Simulation summary

Q: What does DFT-PBE give for Sc2Ta3C5 in R-3m, rhombohedral?
A: The total magnetic moment per atom is 0.00 μB per atom.

Q: What does r2SCAN+U give for Li2Ni3Al2O8 in P1, triclinic?
A: The total magnetic moment per atom is 0.00 μB per atom.

Task: estimate the DFT (r2SCAN) result for Eu2Ir2Sn in Cmmm, orthorhombic.
Answer: total magnetic moment per atom 0.00 μB per atom

Task: estimate the DFT (r2SCAN) result for ThPdPb in P63mc, hexagonal.
Answer: total magnetic moment per atom 0.00 μB per atom

Task: estimate the DFT (r2SCAN) result for SrMg4S5 in R-3m.
Answer: total magnetic moment per atom 0.00 μB per atom

Q: What does r2SCANh give for LiInMo2O8 (lithium indium double molybdate) in C2/c, monoclinic?
A: The total magnetic moment per atom is 0.00 μB per atom.

Task: estimate the DFT (r2SCAN) result for YGeNbO6 in P312, trigonal.
Answer: total magnetic moment per atom 0.00 μB per atom

Q: What does DFT-PBE give for WMnB2 in Pmc21, orthorhombic?
A: The total magnetic moment per atom is 0.00 μB per atom.

Task: estimate the DFT (r2SCAN) result for brownmillerite-type Sr2MnAlO5.
Answer: total magnetic moment per atom 0.00 μB per atom

Q: What does DFT-PBE give for RbPdCrF6 in F-43m?
A: The total magnetic moment per atom is 0.53 μB per atom.

Task: estimate the DFT (r2SCAN) result for LaAuTe in Pnma, orthorhombic.
Answer: total magnetic moment per atom 0.00 μB per atom

Q: What does DFT (r2SCAN) give for Ni4Be5P in R-3m, rhombohedral?
A: The total magnetic moment per atom is 0.00 μB per atom.